Simulation summary

With WC, we obtain for Sn5Ge2Si3 (Imm2) a density of states within about 0.2 eV of the Fermi energy of 0.111 states/eV per atom.
Calculations on Pt2IBr3 (P1) with DFT-r2SCAN (remark: doubtful) yield a m_h* (harmonic average over directions) of 2.421 mₑ.
With DFT-PBEsol, we obtain for CsAgPdO2 (C2/m) an E_form of -0.46 eV/atom.
With GW (G0W0 from PBEsol), we obtain for Ga2TeS (P-3m1) a calculated direct gap E_g,dir of 1.519 eV.